SCAN run on monoclinic Ga2AlSb3 (Cm), Imm2 configuration (remark: doubtful: it includes the strain energy of another functional's geometry) finished: energy relative to the Cc order = 0.040 meV/atom
DFT-r2SCAN run on monoclinic ordered Mg0.25Zn0.75O (Pm) finished: energy relative to the Cc order = -0.146 meV/atom
LAK run on monoclinic dicopper tin trisulfide (Cm), Imm2 configuration (remark: doubtful: it includes the strain energy of another functional's geometry) finished: energy relative to the Cc order = 0.132 meV/atom
revPBE run on YGaAlN3 (P1) (remark: doubtful: it includes the strain energy of another functional's geometry) finished: energy relative to the Cc order = 2.708 meV/atom
DFT-r2SCAN run on triclinic ordered NbAs0.5P0.5 (P1) finished: energy relative to the Cc order = 2.155 meV/atom
DFT-r2SCAN run on CrMoN2 (P-3m1), P-3m1 order with 62% unlike pairs (remark: doubtful: it includes the strain energy of another functional's geometry) finished: energy relative to the Cc order = -1.155 meV/atom
r2SCAN+rVV10 run on monoclinic TaNb2P3 (C2) (remark: doubtful: it includes the strain energy of another functional's geometry) finished: energy relative to the Cc order = -0.199 meV/atom